An O atom (bonded to 2 In, 1 Ga and 1 Zn; 2.90 Å from the defect) at an O vacancy holding two H (charge 0; as two H on metals; the missing O was bonded to 2 Ga and 2 Zn; nearest metals Ga at 1.8 Å, Zn at 2.1 Å, Ga at 2.7 Å, Zn at 2.7 Å and Zn at 3.6 Å) in a-InGaZnO₄ at a low density of 5.24 g/cm³ was studied in r²SCAN (remark: such values missed their lab check; a learned potential made the glass; includes a lasting rearrangement of the glass), where its oxygen-17 quadrupolar coupling C_Q equals -2.40 MHz and its η (EFG) equals 0.69.
An Al atom (in C4H10Al; bonded to 2 C, and to O of the surface) of reacted AlEt3 (split into C4H10Al (on O) and C2H5 (on Si)) on amorphous SiO₂ surface with Si-CH₃ species at an areal density of 4.1 nm⁻² (areal coverage of 0.69 per square nanometer) was studied in r2SCAN ΔSCF on r2SCAN+rVV10 geometries (remark: its lab check passed, but had no case like this; one small patch, and a learned potential made the glass; its calibration, in a metal, may not carry over; other products may be lower), where its Al 2p3/2 XPS binding energy referred to the vacuum level of the surface before adsorption and calibrated to a single measured peak equals 79.12 eV.
Within ωB97M-V//r2SCAN+rVV10, the reaction [C5H7O2]* + Hf(NEtMe)4 → NEtMe* + [C5H7O2]Hf(NEtMe)3* (Hf(NEtMe)4 = tetrakis(ethylmethylamido)hafnium) at a full inhibitor layer of acetylacetone (enol) (bound by Hacac + OH* → C5H7O2* + H2O; 3.3 per nm²), less one molecule per cell, on amorphous HfO₂ surface bearing 6.7 OH groups per nm² (1.19 nm² surface unit cell) (remark: not checked against measurements; from a constrained structure, not a true saddle; one patch of a glass that a learned potential made) is found to have an ETS relative to the separated reactants of 1.15 eV.